## Ba2Sr8Mg (C2/m), (110) surface, 18.2 Å film
r2SCAN results
work function: 2.38 eV

## rhombohedral Sr3Cr2O8 (R-3m)
PBEsol results
density of states within about 0.4 eV of the Fermi level: 0.382 states/eV per atom
spin polarisation near the Fermi level: 97.93 %